Simulation summary

DFT (PBE) predicts that PbCd₄Se₅ (space group Imm2) (+1.5% (010) biaxial strain, out-of-plane dimension fixed) has an effective mass of electrons of 0.79 mₑ.

r2SCAN meta-GGA predicts that ordered Hf₀.₅Ti₀.₅O₂ (space group P4̄2₁m) (+0.5% strain applied along the [100] axis) (remark: doubtful) has an effective mass of electrons of 3.48 mₑ.

DFT-LDA gives ScGaAl₂N₄ (space group P4̄2m) (remark: doubtful: the result may have an error that comes from the set-up or the analysis) an effective mass of electrons of 0.48 mₑ.

DFT (PBE) predicts that GaAlO3 (space group Pmn21) (+1% biaxial strain in the (001) plane, other dimensions held) has an effective mass of electrons of 0.37 mₑ.

DFT (PBE) gives RbLaAl₂As₂ (space group Pm) (remark: doubtful: the gap is so narrow that the bands may be inverted) an effective mass of electrons of 0.28 mₑ.

DFT (PBEsol) predicts that TiSi₂O₆ (space group C2) (+0.5% (100) biaxial strain) (remark: doubtful) has an effective mass of electrons of 5.36 mₑ.

DFT (PBEsol) predicts that Li6MgF8 (space group Fm-3m) (-2% biaxial strain in the (110) plane) has an effective mass of electrons of 0.74 mₑ.

GLLB-SC predicts that HfZrTi₂S₈ (space group Pm) (-3.6% (001) biaxial strain) (remark: doubtful) has an effective mass of electrons of 0.42 mₑ.